First-principles data

[PET-OMAD-S (machine-learned potential)] monoclinic In3Ga3NSb5 (No. 8): GH = 22.99 GPa, isotropic Young's modulus in the Voigt–Reuss–Hill (VRH) scheme = 60.02 GPa
[MACE-MPA-0 (machine-learned potential)] hexagonal ordered BiIn0.5Ga0.5O3 (No. 187): GH = 44.76 GPa, isotropic Young's modulus in the Voigt–Reuss–Hill (VRH) scheme = 120.8 GPa, C11 = 174.7 GPa, C12 = 110.4 GPa, C13 = 113.1 GPa, C33 = 188.1 GPa
[DFT-LDA] trigonal SrMg2Bi2 (No. 164), keeping the CaMg2Bi2 lattice: GH = 29.08 GPa, isotropic Young's modulus in the Voigt–Reuss–Hill (VRH) scheme = 73.49 GPa, C11 = 92.11 GPa, C12 = 34.34 GPa, C13 = 33.79 GPa
[PET-OMat-S (machine-learned potential)] tetragonal CoRh4Al5 (No. 83): GH = 93.14 GPa, isotropic Young's modulus in the Voigt–Reuss–Hill (VRH) scheme = 239.4 GPa, C11 = 306.7 GPa, C12 = 113.5 GPa, C13 = 136.6 GPa, C33 = 283.3 GPa